DFT results

Formula, Symmetry, Theory, Computed band gap [eV]
AlNb₃O₆, P6₃/mcm, r2SCAN meta-GGA, 0.98
Cr₂SnSe₅, C2, r²SCAN+rVV10, 0.25
Ba₄ScCrRu₂O₁₂, P4/mmm, HSE06 hybrid DFT, 1.89
MgAl₂(CN₂)₄, R3̄m, r²SCAN+rVV10, 2.42